First-principles data

cubic Al₂Tb (#227), Y substituting for Tb (YTb), 1/8 substitution; PBEsol; lattice parameter along the a axis 7.780 Å; average distance from the impurity site to the 16 nearest atoms 3.267 Å; ΔV_atom/V_atom 0.186 %
Na3Sn2F6Cl (R-3c), Pb substituting for Sn, 1 in 4; r²SCAN; lattice parameter along the a axis 5.719 Å; cell length c 43.38 Å; average distance from the impurity site to the 3 nearest atoms 2.200 Å; ΔV_atom/V_atom 0.807 %
monoclinic InScS₃ (#9), P substituting for S (PS) (next to 2 In and 1 Sc), 1/18 substitution; r2SCAN+D3(BJ); lattice parameter along the a axis 3.873 Å; b lattice parameter 19.01 Å; cell length c 6.314 Å; average distance from the impurity site to the 3 nearest atoms 2.670 Å; ΔV_atom/V_atom 0.032 %
monoclinic SnZn₆Ag₆ (#12); r²SCAN (remark: doubtful: a label or description may not fit the structure that was computed); lattice parameter along the a axis 10.69 Å